Computed values

1. V6SiC3 (space group P21/m), (10-1) surface: DFT-r2SCAN workfunction 4.32 eV
2. Cr3Mn2 (space group I4/mmm), (2 1 5) surface plane: r2SCAN+rVV10 workfunction 3.99 eV
3. Co2NbSn (space group I4/mmm), (2 1 3) surface plane: DFT-PBEsol workfunction 4.54 eV
4. CdBiAs (space group I212121), (0 1 0) surface plane: r2SCAN+rVV10 workfunction 4.16 eV
5. Co2Be (space group Pnma), (0 1 1) surface plane: DFT-r2SCAN workfunction 4.82 eV
6. VPd2 (space group Immm), (1 0 1) surface plane: DFT-r2SCAN workfunction 4.56 eV
7. Ti6MnC6N (space group R-3), (3-2-12) surface: DFT-r2SCAN workfunction 4.16 eV
8. CrRu4Ga3 (space group I4/mmm), (1 1 6) surface plane: DFT-r2SCAN workfunction 4.62 eV
9. Ca5Sb3 (space group P63/mcm), (0001) surface plane: r2SCAN+rVV10 workfunction 2.27 eV
10. Co2Rh (space group P-3m1), (01-12) surface: r2SCAN+rVV10 workfunction 4.77 eV
11. V6InGa (space group Pm-3), (2 1 1) surface plane: DFT-r2SCAN workfunction 4.01 eV
12. Mn2AlGe (space group I4/mmm), (2 1 3) surface plane: DFT-r2SCAN workfunction 4.40 eV
13. ScMgCu4 (space group F-43m), (1 1 0) surface plane: DFT-r2SCAN workfunction 4.15 eV
14. Mo3Co4ZnGe4 (space group I-42m), (1 0 1) surface plane, no spin: r2SCAN+rVV10 workfunction 4.58 eV
15. Ni9Ge (space group P4/m), (1 0 0) surface plane: DFT-PBEsol workfunction 4.83 eV
16. lautite (CuAsS), (3 0 1) surface plane: DFT-r2SCAN workfunction 5.07 eV
17. NaOsSiO5 (space group C2/c), (1 1 0) surface plane: DFT-r2SCAN workfunction 4.85 eV
18. HgSnGeAs2 (space group Imma), (0 0 1) surface plane: r2SCAN+rVV10 workfunction 4.76 eV
19. Heusler Rh2MnGe (space group Fm-3m), (3 3 1) surface plane: DFT-r2SCAN workfunction 4.37 eV
20. PdGaAl (space group F-43m), (1 1 0) surface plane: DFT-r2SCAN workfunction 4.54 eV
21. CsAgSn2 (space group Fd-3m), (1 0 0) surface plane: DFT-r2SCAN workfunction 3.03 eV
22. CeMnFeB6 (space group C2/m), (0 1 1) surface plane: DFT-r2SCAN workfunction 4.06 eV
23. NbSn (space group P213), (2 0 1) surface plane: DFT-r2SCAN workfunction 4.29 eV
24. Ni3Ga2As (space group Pnma), (1 0 1) surface plane, no spin: DFT-r2SCAN workfunction 4.66 eV